ScZr2N3 (No. 186)
functional: DFT-r2SCAN
volume per atom: 11.8 Å^3/atom

Y15ScMo16O48 (Cm), (010) surface
functional: r2SCAN+U
surface formation energy: 1.62 J/m^2